Calculated properties

Compound; Symmetry; System; Functional; Result
CdHgSTe; R3m; (11-20) surface, 8.9 Å thick; HSE06+D3(BJ)-ATM; ionization potential 5.92 eV
Hf2ZrTiN4; P2/m; -; GGA-PBE; heat of formation -1.82 eV/atom